1. silicon-doped GaAs (F-43m) with a dopant concentration of 3.4×10²⁰ atoms/cm³ (1.56% of the arsenic replaced), periodic neutral impurities, r2SCAN lattice of the undoped host: DFT (r2SCAN) (remark: not checked against measurements) change from spin-orbit coupling in the Fermi level's depth in the band (undoped host with as many holes in rigid bands) 0.086 eV
2. aq. ClO⁻ oxidation of SiH(SiH₃)₂-SiH₃ (Si-Si bond, Si cluster model), alternative path (not the lowest found) via multi-step oxidation, 3 extra explicit waters, 1 M etchant: PBE0-D3(BJ)/SMD//B3LYP-D4 (remark: this method missed its lab check; the vibrations don't confirm a saddle) Gibbs energy barrier at 25 °C (largest rise from the reactants or any minimum reached first) 50.3 kJ/mol
3. non-crystalline In–Ga–Zn oxide with [In]:[Ga]:[Zn] = 2:3:1, Ga atom (bonded to 5 O; 2.82 Å from the defect) at interstitial H (charge -1; as H on metal; nearest metals Zn at 1.6 Å, Ga at 1.9 Å, Zn at 2.3 Å, Ga at 2.8 Å and Ga at 3.0 Å): LAK on r²SCAN geometries (remark: such values missed their lab check; a learned potential made the glass; usually not the lowest form at this charge) quadrupole coupling C_Q of ⁷¹Ga 10.8 MHz
4. non-crystalline In–Ga–Zn oxide with [In]:[Ga]:[Zn] = 5:1:6, Zn atom (bonded to 4 O; 3.29 Å from the defect) at an O vacancy holding one H (charge +1; as H on metal; the missing O was bonded to 1 In, 1 Ga and 1 Zn; nearest metals Zn at 1.8 Å, Ga at 2.0 Å, In at 2.7 Å, Zn at 3.3 Å and Zn at 3.4 Å): DFT (r2SCAN) (remark: such values missed their lab check; a learned potential made the glass) quadrupole coupling C_Q of ⁶⁷Zn 43.0 MHz, field-gradient asymmetry η 0.53